r²SCAN predicts that BaCa2MgAg4 (R-3m) has an average volume of barium atoms by Bader partitioning of 32.5 Å3, an average volume of calcium atoms by Bader partitioning of 15.3 Å3, an average volume of magnesium atoms by Bader partitioning of 9.3 Å3 and an average volume of silver atoms by Bader partitioning of 36.5 Å3.

r²SCAN gives Na2ZnAsH (P2_1/m) an average volume of sodium atoms by Bader partitioning of 10.1 Å3, an average volume of zinc atoms by Bader partitioning of 15.9 Å3, an average volume of arsenic atoms by Bader partitioning of 38.6 Å3 and an average volume of hydrogen atoms by Bader partitioning of 15.6 Å3.

r²SCAN gives Hf2Zr8MnSb5 (I422) an average volume of hafnium atoms by Bader partitioning of 18.0 Å3, an average volume of zirconium atoms by Bader partitioning of 17.8 Å3, an average volume of manganese atoms by Bader partitioning of 20.1 Å3 and an average volume of antimony atoms by Bader partitioning of 29.8 Å3.

r2SCAN+U predicts that Li2CoFeO4 (C2/c) has an average volume of lithium atoms by Bader partitioning of 3.0 Å3, an average volume of cobalt atoms by Bader partitioning of 7.6 Å3, an average volume of iron atoms by Bader partitioning of 7.4 Å3 and an average volume of oxygen atoms by Bader partitioning of 12.8 Å3.

r²SCAN gives Tl2PbOsO6 (R-3) an average volume of thallium atoms by Bader partitioning of 23.5 Å3, an average volume of lead atoms by Bader partitioning of 20.2 Å3, an average volume of osmium atoms by Bader partitioning of 9.0 Å3 and an average volume of oxygen atoms by Bader partitioning of 13.0 Å3.

r²SCAN predicts that MgZr2Co3 (P4/mmm) has an average volume of magnesium atoms by Bader partitioning of 5.8 Å3, an average volume of zirconium atoms by Bader partitioning of 14.3 Å3 and an average volume of cobalt atoms by Bader partitioning of 20.3 Å3.

r²SCAN predicts that Y3MgRhIr2In2 (Amm2) has an average volume of yttrium atoms by Bader partitioning of 15.4 Å3, an average volume of magnesium atoms by Bader partitioning of 7.0 Å3, an average volume of rhodium atoms by Bader partitioning of 27.9 Å3, an average volume of iridium atoms by Bader partitioning of 32.2 Å3 and an average volume of indium atoms by Bader partitioning of 21.5 Å3.

r²SCAN gives Ba2Pt4CuGe3 (P-4m2) an average volume of barium atoms by Bader partitioning of 23.4 Å3, an average volume of platinum atoms by Bader partitioning of 23.8 Å3, an average volume of copper atoms by Bader partitioning of 13.9 Å3 and an average volume of germanium atoms by Bader partitioning of 16.6 Å3.

r²SCAN gives HfCuAu2 (Pmmn) an average volume of hafnium atoms by Bader partitioning of 12.7 Å3, an average volume of copper atoms by Bader partitioning of 13.0 Å3 and an average volume of gold atoms by Bader partitioning of 20.7 Å3.

r²SCAN predicts that ThFe5 (P6/mmm) has an average volume of thorium atoms by Bader partitioning of 21.6 Å3 and an average volume of iron atoms by Bader partitioning of 14.0 Å3.

r²SCAN gives PtAg6Au5 (Immm) an average volume of platinum atoms by Bader partitioning of 18.8 Å3, an average volume of silver atoms by Bader partitioning of 15.5 Å3 and an average volume of gold atoms by Bader partitioning of 18.7 Å3.

r²SCAN gives LaB2C (R-3m) an average volume of lanthanum atoms by Bader partitioning of 19.8 Å3, an average volume of boron atoms by Bader partitioning of 8.6 Å3 and an average volume of carbon atoms by Bader partitioning of 14.8 Å3.

r2SCAN+U gives Ag5CoF8 (I-4) an average volume of silver atoms by Bader partitioning of 16.3 Å3, an average volume of cobalt atoms by Bader partitioning of 9.4 Å3 and an average volume of fluorine atoms by Bader partitioning of 11.5 Å3.

r²SCAN gives SrAuIn (P-6m2) an average volume of strontium atoms by Bader partitioning of 19.9 Å3, an average volume of gold atoms by Bader partitioning of 33.6 Å3 and an average volume of indium atoms by Bader partitioning of 29.5 Å3.

r²SCAN predicts that TlPaOS2 (P4/mmm) has an average volume of thallium atoms by Bader partitioning of 29.5 Å3, an average volume of protactinium atoms by Bader partitioning of 17.7 Å3, an average volume of oxygen atoms by Bader partitioning of 15.4 Å3 and an average volume of sulfur atoms by Bader partitioning of 28.8 Å3.

r2SCAN+rVV10 gives K4OBr2 (I4/mmm) an average volume of potassium atoms by Bader partitioning of 22.1 Å3, an average volume of oxygen atoms by Bader partitioning of 19.6 Å3 and an average volume of bromine atoms by Bader partitioning of 49.5 Å3.

r2SCAN+rVV10 gives Cs2GeS4 (C2/m) an average volume of cesium atoms by Bader partitioning of 38.2 Å3, an average volume of germanium atoms by Bader partitioning of 13.3 Å3 and an average volume of sulfur atoms by Bader partitioning of 32.5 Å3.

r2SCAN+rVV10 gives TlSb (C2/m) an average volume of thallium atoms by Bader partitioning of 30.1 Å3 and an average volume of antimony atoms by Bader partitioning of 32.9 Å3.

r²SCAN predicts that TlIn2F7 (Cmmm) has an average volume of thallium atoms by Bader partitioning of 29.6 Å3, an average volume of indium atoms by Bader partitioning of 10.7 Å3 and an average volume of fluorine atoms by Bader partitioning of 14.5 Å3.

r2SCAN+rVV10 predicts that N3H13S2O8 (C2/c) has an average volume of nitrogen atoms by Bader partitioning of 14.9 Å3, an average volume of hydrogen atoms by Bader partitioning of 2.4 Å3, an average volume of sulfur atoms by Bader partitioning of 3.6 Å3 and an average volume of oxygen atoms by Bader partitioning of 16.4 Å3.

r2SCAN+U predicts that La2Fe2O7 (Fd-3m) has an average volume of lanthanum atoms by Bader partitioning of 17.4 Å3, an average volume of iron atoms by Bader partitioning of 7.4 Å3 and an average volume of oxygen atoms by Bader partitioning of 12.9 Å3.

r²SCAN predicts that Ti3Nb2In2 (C2/m) has an average volume of titanium atoms by Bader partitioning of 13.3 Å3, an average volume of niobium atoms by Bader partitioning of 20.8 Å3 and an average volume of indium atoms by Bader partitioning of 24.1 Å3.

r2SCAN+rVV10 predicts that TlAcTiS4 (P21/m) has an average volume of thallium atoms by Bader partitioning of 31.3 Å3, an average volume of actinium atoms by Bader partitioning of 24.5 Å3, an average volume of titanium atoms by Bader partitioning of 9.9 Å3 and an average volume of sulfur atoms by Bader partitioning of 31.7 Å3.

r2SCAN+rVV10 gives Ba2Zn2Sb2O (P6_3/mmc) an average volume of barium atoms by Bader partitioning of 26.9 Å3, an average volume of zinc atoms by Bader partitioning of 16.5 Å3, an average volume of antimony atoms by Bader partitioning of 40.7 Å3 and an average volume of oxygen atoms by Bader partitioning of 14.2 Å3.